First-principles data

Compound & Symmetry & System & Functional & Remark & Result \\
\hline
HfZrO$_{4}$ & Pc & Sr–H defect pair (Sr$_\text{Hf}$–H$_\text{i}$), compositionally ordered alloy & HSE06 & the host may rearrange around Sr_Hf–H_i(+1) & (-1/+1) thermodynamic transition level above the valence band edge 1.10 eV; (-1/+1) thermodynamic transition level below the conduction band edge 4.48 eV \\
Mn$_{0.25}$Ti$_{0.75}$B & Pnma & random solid solution & r²SCAN & - & formation energy -0.8 eV atom⁻¹ \\
Mg$_{4}$ZnO$_{5}$ & C2/m & native O interstitial (O$_\text{i}$) & r²SCAN with HSE06 band edges & further charges may be stable & (-2/0) thermodynamic transition level above the valence band edge 4.27 eV; (-2/0) thermodynamic transition level below the conduction band edge 1.13 eV \\
Zn$_{2}$Ge$_{3}$O$_{8}$ (110) & P4$_{3}$32 & top layer half a plane of Ge$_{4}$O$_{4}$, then 2 O & r²SCAN & - & offset of occupied surface levels above the VB edge 0.59 eV; mean of the two principal surface stresses (tension positive) -2.0 N/m \\